tetragonal Sc6CoCu (#139) was studied in r2SCAN meta-GGA, where its Cu quadrupolar coupling constant CQ (absolute value) equals 6.87 MHz and its highest nuclear quadrupole resonance frequency of copper equals 3.43 MHz. trigonal Cd2MnTe3 (#156) was studied in r2SCAN+rVV10, where its energy above the hull (EAH) equals 15 meV atom⁻¹, its atomisation energy per atom equals 2.79 eV atom⁻¹, its density ρ equals 5.50 g/cm^3 and its formation enthalpy with spin-orbit coupling equals -0.510 eV atom⁻¹. Within r2SCAN+rVV10 shifted to the HSE06 gap, rhombohedral TlIn2GaCl6 (#146) is found to have a zero-frequency electronic refractive index of 2.04, a high-frequency dielectric constant ε∞ of 4.16, an optical constant n at 589 nm of 2.15, a double refraction at long wavelengths of 0.038, a birefringence Δn at 589 nm of 0.040 and a constringence of 11. tinaksite (K2NaCa2TiSi7O19(OH)) was studied in r2SCAN meta-GGA, where its modulus of rigidity equals 39.7 GPa, its Young modulus equals 99.4 GPa, its Poisson coefficient equals 0.25, its density ρ equals 2.81 g/cm^3, its bulk modulus B equals 62.6 GPa and its universal anisotropy equals 0.78. In the lab, it shows a density of 2.82 g/cm³ (tinaksite). Within r2SCAN meta-GGA, orthorhombic La3InSn6 (#65) is found to have an imaginary part of the interband dielectric function at 0.5 eV of 98, an imaginary part of the interband dielectric function at 0.75 eV of 59, an imaginary part of the interband dielectric function at 1 eV of 37, an imaginary part of the interband dielectric function at 1.25 eV of 28, an imaginary part of the interband dielectric function at 1.5 eV of 23 and an imaginary part of the interband dielectric function at 2 eV of 20. monoclinic Mg8Ni2Ir (#12) was studied in r2SCAN meta-GGA, where its mean Bader effective charge QB of Mg equals 1.45 e, its mean Bader effective charge QB of Ni equals -3.41 e and its mean Bader effective charge QB of Ir equals -4.79 e. Within r2SCAN meta-GGA, cubic Hf2CoIr (#225) is found to have a mean atomic volume of 16.8 Å³/atom. cubic Li2YIn (#225) was studied in r2SCAN meta-GGA, where its free-carrier plasma energy without interband screening equals 2.11 eV, its lowest plasmon frequency equals 4.78 eV, its above-plasmon transparency window width equals 0.00 eV, its fraction of incident sunlight absorbed by an opaque specimen equals 53 %, its daylight transmittance of a 10 nm film equals 28 % and its mean interband ε″ (800–2500 nm) equals 20.